DFT results

Crystal  Symmetry  System  Theory  Remark  Result
GeF4  I-43m, no. 217  -  rVV10  without LO-TO splitting  highest optical phonon frequency at Γ 701 cm-1
Sn3PtS6Se2  P3m1, no. 156  -  rVV10  -  C44 9.55 GPa; polycrystalline Poisson's ratio ν (Hill average) 0.272
Cd2Hg2ZnSe5  Imm2  -  HSE06 hybrid DFT  -  computed E_g^dir 0.769 eV
AuSbS2  Pm, no. 6  -  r2SCAN+D3(BJ)  -  lowest zone-centre optic mode frequency (negative when imaginary) 59.81 cm-1
ordered Ta1.5Nb0.5VN3  P-6, no. 174  -  HSE06 hybrid DFT  -  average volume per atom 10.5 Å³/atom
NbTiCN  R3m, no. 160  -  HSE06 hybrid DFT  -  average volume per atom 10.2 Å³/atom
As2OS2  P1, no. 1  -  r2SCAN+D3(BJ)  -  orientationally averaged effective hole mass (harmonic average) 0.516 m_e
ordered Hg0.5Zn0.5Se0.5S0.5  Cc, no. 9  uniaxial strain ∥ [010]: +2.4%  MACE-MPA-0 (machine-learned potential)  -  average volume per atom 25.3 Å³/atom
HfZrPtSe6  P3m1  -  r2SCAN+rVV10  -  a-axis lattice constant 3.745 angstrom; lattice parameter c 17.86 angstrom; crystal density 7.183 g cm⁻³; mean nearest-neighbour (NN) spacing 2.623 angstrom; minimum first-shell distance around Hf 2.667 angstrom; distance from Hf to its farthest first-shell neighbor 2.668 angstrom
yttrium silver sulfide YAgS2  P2/m, no. 10  -  AM05  -  average volume per atom 22.5 Å³/atom
BiS2  C2/m  -  r2SCAN+D3(BJ)  -  lowest zone-centre optic mode frequency (negative when imaginary) 26.73 cm-1
Ir2Si3  P63/mmc  -  PET-OMat-S (machine-learned potential)  -  formation enthalpy -0.54 eV atom⁻¹